Compound	Symmetry	System	Theory	Remark	ω_max(Γ) [cm⁻¹]
BiPbCsBr6	P312, no. 149	-	r²SCAN	without LO-TO splitting	150
WMo5	Cmmm	-	r²SCAN	without LO-TO splitting	263
Sn2Zn3Te5	C2/m, no. 12	-	PET-OMAD-S (machine-learned potential)	without LO-TO splitting	146
Sn2MoSe6	C2/m, no. 12	-	r2SCAN+rVV10	without LO-TO splitting	237
AgCa2O6I	R3, no. 146	+1.5% axial strain in the [1-100] direction	r²SCAN	without LO-TO splitting	667
ordered ScTe0.5Se1.5	P1, no. 1	-4.5% biaxial strain parallel to (010)	SOGGA	without LO-TO splitting	292
PdLi5	P-62m, no. 189	-	optB88-vdW	without LO-TO splitting	442
PtIr	Pmma, no. 51	in the CoPt lattice	GGA-PBEsol	without LO-TO splitting	272